Calculated properties

* As3La8NP3 in No. 166, neutral As antisite on the P site, 30-atom cell: r2SCAN meta-GGA mean outward relaxation of the nearest neighbours around the defect 0.032 Å, max. displacement of host atoms 0.032 Å
* Zn5SSe4 in I-4, I substituting for Se, 1 in 16: HSE06 hybrid DFT (remark: doubtful: it includes the strain energy of another functional's geometry) ΔE_sub 2.50 eV
* AuIn4Pd in No. 123, (101) surface, 11.1 Å film: HISS (remark: doubtful: it includes the strain energy of another functional's geometry) surface energy per unit area 0.84 J m⁻²
* FeIr8 in No. 139: DFT (PBEsol) net magnetization 0.15 μB per atom